At the DD-r²SCAN level, substitutional Mn on the Y site in cubic yttrium oxide (6-fold O-coordinated Y site, mean distance 2.28 Å, total magnetic moment 3 μB for q = +1 and 4 μB for q = 0) (remark: the host also self-traps holes; such values missed their lab check) shows a PL FWHM (0 K, hole capture, initial charge 0) of 0.52 eV.

At the harmonic transition-state theory on rev-vdW-DF2 level, breakdown of CHCCH already adsorbed on iridium (100) into CHC* and CH* (remark: this method missed its lab check on barriers) shows a log10 k_fwd (s⁻¹) at 200 °C of 3.1, a log10 k_fwd (s⁻¹) at 300 °C of 4.8, a log10 k_fwd (s⁻¹) at 400 °C of 6.1 and a log10 of the reverse rate constant in s⁻¹ at 300 °C, per site at unit coverages of -2.7.

According to r²SCAN+rVV10, the band of the antisymmetric W-C stretch of C bonded to O and three W (mixed with the skeletal bend at C bonded to O and three W; the lower in wavenumber of 2 such; one mode per cell) at the reacting site after the step Mo(CO)6 → Mo(CO)5* + CO* on uncovered (110) face of tungsten (cell covering 1.1 square nanometres) (remark: not checked against measurements; the product may have lower forms) has an infrared intensity per cell for polarization perpendicular to the surface of 0.4 km/mol.

According to r²SCAN+rVV10 on rescaled rev-vdW-DF2 geometries, Pt(111) with one top-layer Pt atom replaced by Nb (remark: the same calculation in rev-vdW-DF2 missed its lab check on pure metals) has a substitution energy of Nb for Pt relative to bulk Nb and bulk Pt of -2.64 eV and a segregation energy ΔE_seg referenced to a like site 4.6 Å beneath the surface (negative values favour this site) of 1.00 eV.

At the RPBE//rev-vdW-DF2 level, the reaction Ti(CH3CH(CH3)O)4* → Ti(CH3CH(CH2)O)(CH3CH(CH3)O)3* + H* on Si/Ti-terminated C54-TiSi2(131) (axes a < b < c) (remark: this method puts whole depositions too far uphill) shows a reaction energy at infinite separation of the adsorbed species of 0.59 eV.

At the RPBE//r²SCAN+rVV10 level, the reaction H2O(g) + CH3* → OH* + CH4(g) (exchange with a surface group; the molecule's H atom bonds to the surface group's C atom, and the rest of the molecule stays on the surface) at a surface In atom on H/InN(0001), with the reaction site excluded from the H coverage (three out of four top-layer atoms carry H, as does an In next to the site, 1.30 nm² simulation cell) (remark: not checked against measurements) shows an energy of adsorption before reaction, with negative values for bound states of -0.49 eV, an overall reaction energy, from separated reactants to separated products of -0.80 eV, an E(adsorbed products) − E(separated reactants), before desorption of -0.38 eV and an energy of desorption of the gaseous product of -0.42 eV.

At the r2SCAN meta-GGA level, an O atom (bonded to 1 In and 2 Ga; to 1 In, 2 Ga and 1 Zn without the defect; 2.37 Å from the defect) at an O vacancy (charge +2; the missing O was bonded to 1 In and 2 Ga; nearest metals Ga at 2.0 Å, In at 2.0 Å, Ga at 3.0 Å, Ga at 3.1 Å and Ga at 3.5 Å) in non-crystalline In–Ga–Zn oxide with [In]:[Ga]:[Zn] = 2:3:1 (remark: not checked against measurements; a learned potential made the glass; without the cell's charged background, about 0.2 eV higher per unit of positive charge; with the core hole its sign may differ) shows an initial-state O 1s core-level binding energy shift relative to the O average in the defect-free film of 0.45 eV and an initial-state O 1s core-level shift (CLS) from the same atom's binding energy in the pristine structure of -0.04 eV.

According to RPBE on r²SCAN+rVV10 geometries, ferroelectric orthorhombic (Pca2_1) Hf₀.₅Zr₀.₅O₂(001) sandwiched between short-circuited Si-terminated CoSi₂(001) electrodes (abrupt-interface monodomain model, ordered alloy, film thickness of 16 cation sheets, CoSi₂ in the fluorite structure epitaxially strained to the film, P vs. cubic fluorite) (remark: not checked against measurements; the electrode is strained by up to 5.1%) has a through-thickness electric field in the film (positive along P, negative against it) of 0.0 MV/cm.

According to DFT-LDA, perovskite BaZrO3 with 2 Y for Zr and 1 O vacancy in 8 formula units (lowest arrangement found, stress-free, space group Pmm2, pseudocubic axes a ≤ b ≤ c) (remark: not checked against measurements) has a lattice parameter a of 4.145 angstrom, a lattice constant b of 4.174 angstrom, a cell length c of 4.201 angstrom, a volume per formula unit of 72.69 Å^3 and an average bond angle at the anions bridging octahedra of 166.9 °.

According to ωB97M-V/C-PCM//B3LYP-D4, the aqueous cleavage of the Si-N bond of Si(NHSiH3)2(OH)-NHSiH3 (a cluster model of silicon nitride) by HF with H3PO4 (3 further explicit waters, etchant at 1 mol/L, its parts already together, associative path) (remark: this method missed its lab check) has a ΔG of the second intermediate vs. separated reactants (adduct, 25 °C) of 11.9 kJ/mol.

At the r2SCAN meta-GGA level, Si-rich a-SiN:H (13% H) containing one added La atom (E_F = E_g/2 above the VBM) (remark: not checked against measurements; the glass is a bond-switching model) shows a lowest-energy charge state of 1 e.

At the RPBE ΔSCF on r²SCAN+rVV10 geometries level, a C atom (in C2H4; bonded to H and C, and to 3 Ta of the surface) of reacted GaEt3 (split into C2H5Ga (on Ta), C2H5 (on Ta), C2H4 (on Ta) and H (on Ta)) on uncovered (110) face of tantalum (coverage = 0.81/nm2) (remark: not checked against measurements; other products may be lower) shows a core-level C 1s binding-energy shift (relative to C bonded to 2 H, C and Ga in gaseous GaEt3, after adding the adsorbate-free surface's work function) of -1.22 eV.

At the r²SCAN+rVV10 level, the band of the antisymmetric Si-N stretch of N bonded to Hf and two Si (one mode per cell) at the reacting site after the step N-H* + N-Hf(NH2)3* → (N)2Hf(NH2)2* + NH3 (earlier: HfCl4 binds at N-H and loses Cl as HCl, then NH3 replaces the grafted group's Cl with NH2, releasing HCl (three times)) on β-Si₃N₄(0001) surface terminated with 6.0 NH₂ and 6.0 NH per nm² (cell covering 1.5 square nanometres) (remark: such values missed their lab check in r2SCAN+rVV10; the product may have lower forms) shows a harmonic frequency of 1128 cm^-1 and a vibrational wavenumber in the harmonic approximation with hydrogen exchanged for deuterium of 1128 cm^-1.

According to ωB97M-V/SMD//B3LYP-D4, the first transition state in the aqueous oxidation of the Si-Si bond of SiH(SiH3)(OH)-SiH3 (a cluster model of silicon) by H2O2 with F⁻ (3 further explicit waters, etchant at 1 mol/L, its parts already together, multistep oxidation; at this point: Si-O forms and H transfer) has a Wiberg index of the scissile Si–Si bond to the leaving group of 0.97, a net atomic charge of the silicon centre from intrinsic atomic orbitals of 0.66 e, a q_IAO(leaving Si) of 0.36 e and a bond order (Wiberg) of the nascent Si–O bond of 0.17.

According to binary-encounter-Bethe (BEB) theory on G0W0 levels//ωB97X-D3(BJ), gaseous Cd(OH) (name: hydroxocadmium) (remark: not checked against measurements) has a ⟨σ_ion v⟩ for Maxwellian electrons at kT_e = 2 eV of 3.4e-16 m³/s, a ⟨σ_ion v⟩ for Maxwellian electrons at kT_e = 3 eV of 2.1e-15 m³/s, a ⟨σ_ion v⟩ for Maxwellian electrons at kT_e = 5 eV of 1.1e-14 m³/s and a ⟨σ_ion v⟩ for Maxwellian electrons at kT_e = 10 eV of 5.2e-14 m³/s.

According to r²SCAN on HSE06 geometries, substitutional Sn on the Hf site in hafnon (hafnium silicate) (charge +1, spin 1/2, about C1 symmetry, nucleus: Sn with 7 O at 2.04 to 2.22 Å, part of the defect, 2.81 Å from the atom with the most spin) has a Voronoi spin population of the atom of -0.002 electrons.

At the r²SCAN-D4/SMD//B3LYP-D4 level, the Ge–O bond-breaking reaction Ge(OH)₃-OSiH₃ + F⁻ in water (SiGe oxide cluster model) (with 1 more explicit water and 1 M etchant, adduct-forming associative path) (remark: this method missed its lab check; with so few waters the barrier may be far off) shows a Gibbs free energy barrier at 25 °C (largest rise from the reactants or any preceding minimum) of 53.1 kJ/mol and a log10 of the pseudo-first-order Eyring rate constant per bond in s⁻¹ at 25 °C and 1 mol/L etchant of 3.5.

According to one-shot HSE06 on r²SCAN+rVV10 orbitals and geometries, an unsupported orthorhombic SnO₂(001) film (α-PbO₂ type, Pbcn, 10 cation layers) (pristine surface, indexed using lattice parameters 4.7, 5.7 and 5.2 Å) (remark: not checked against measurements; the k-mesh can miss a band edge) has an ionization energy averaged over both surfaces of 8.39 eV, an average electron affinity (EA) of the top and bottom surfaces of 6.08 eV and a theoretical band gap E_g (counting any surface states) of 2.31 eV.

According to HSE06 on r²SCAN geometries, a Ga atom (bonded to 4 O; 2.78 Å from the defect) at interstitial H (charge +1; as a hydroxyl; nearest metals In at 2.4 Å, In at 2.6 Å, Ga at 2.8 Å, In at 2.8 Å and In at 3.0 Å) in amorphous In-Ga oxide (In:Ga = 3:1) (remark: such values missed their lab check; a learned potential made the glass; includes a lasting rearrangement of the glass) has a ⁷¹Ga NMR quadrupolar coupling parameter C_Q of 27.1 MHz.

At the DFT (PBEsol) level, Cl substituting for Si at the metastable form of the coincidence interface of Si-terminated NiSi2(111) with N-terminated TiN(111) (one solute atom per 0.88 nm², matched at 7:12 surface cells, rotated by 10.9°, TiN strained by -2.8% and -2.8%) (remark: the same calculation in r2SCAN missed its lab check; an idealized interface, with no sites tried inside the TiN; the clean interface may be only metastable; the conductor would break within itself first; the fracture surfaces are metastable) shows a Rice-Wang change in cleavage work per impurity atom (negative when embrittling), impurity left on the NiSi₂ side of the cleaved interface of -2.86 eV.

According to LAK on r²SCAN geometries, a Ga atom (bonded to 4 O; 2.46 Å from the defect) at interstitial H (charge -1; as a hydroxyl; nearest metals Ga at 2.5 Å, Ga at 2.5 Å, Ga at 2.6 Å, Ga at 2.6 Å and Ga at 2.9 Å) in indium gallium oxide (amorphous, 1 In per 5 Ga) (remark: such values missed their lab check; a learned potential made the glass; metals trap two of the electrons, and in HSE06 such forms are almost never as stable as charge +1; includes a lasting rearrangement of the glass) has a ⁷¹Ga NMR quadrupolar coupling parameter C_Q of 30.1 MHz.

At the r2SCAN meta-GGA level, an O atom (bonded to 1 Ga and 2 Zn; 3.83 Å from the defect) at an O vacancy with one H 3.4 Å away (charge +1; as H on metal; the missing O was bonded to 2 Ga and 1 Zn; the metals nearest to the vacant site are Ga at 1.7 Å, Ga at 2.0 Å, Zn at 2.1 Å, Ga at 3.3 Å and Zn at 3.4 Å) in gallium zinc oxide (amorphous, 2 Ga per 1 Zn) (remark: such values missed their lab check; a learned potential made the glass) shows a ¹⁷O quadrupolar coupling constant C_Q of 5.59 MHz and a quadrupole asymmetry parameter η of 0.18.

At the rev-vdW-DF2 level, the band of the Si-O stretch of OH bonded to Si (the lower in wavenumber of 2 such; one mode per cell) at the reacting site after the step Zn-O-H* + HfCl4 → Zn-O-HfCl3* + HCl (earlier: ZnMe2 binds at O-H and loses Me as CH4, then H2O replaces the grafted group's Me with OH, releasing CH4) on α-cristobalite SiO2(101) with 4.9 single silanols per nm² (1.6 nm² cell) (remark: the product may have lower forms) shows a bond length averaged over the stretching bonds of 1.657 angstrom.

According to HSE06 hybrid DFT, K on Nb's site in ferroelectric LiNbO3 (R3c) (remark: the host's gap is unsure) has a (2-/4-) thermodynamic transition level above the valence band edge of 2.31 eV and a (2-/4-) thermodynamic transition level below the conduction band edge of 2.82 eV.